amorphous phase of InGaZnO4 (270 K/ps quench), In atom (bonded to 5 O; 2.20 Å from the defect) at an O vacancy holding one H (charge -1; as H on metal; the missing O was bonded to 1 In, 1 Ga and 2 Zn; nearest metals Ga at 1.9 Å, In at 2.2 Å, Zn at 2.2 Å, Zn at 2.7 Å and Zn at 3.6 Å) / DFT-r2SCAN (remark: not checked against measurements; a learned potential made the glass; it may ionize in a larger cell; metals trap two of the electrons, and in HSE06 such forms are almost never as stable as charge +1; without the cell's charged background, about 0.2 eV higher per unit of positive charge; with the core hole its sign may differ) / initial-state contribution to the In 1s binding energy shift from the average over In atoms in the defect-free film 0.31 eV / initial-state In 1s core-level shift (CLS) from the same atom's binding energy in the pristine structure 0.16 eV